Calculated properties

DFT (PBE) run on CdMg3O4 (space group Cm) finished: shortest bond length from O to its first coordination sphere = 1.962 Å, first-shell O bond distance (max.) = 2.211 Å